[r²SCAN+rVV10] 180° domain wall on (010) in polar orthorhombic (Pca21) HfO2, with the tetragonal pattern reversed and the polar layers in register, which is locally Pbca, strained across the polar axis by 0% along a and -3% along b: Hf mean bond length (moving domain wall, transition state) = 2.170 Å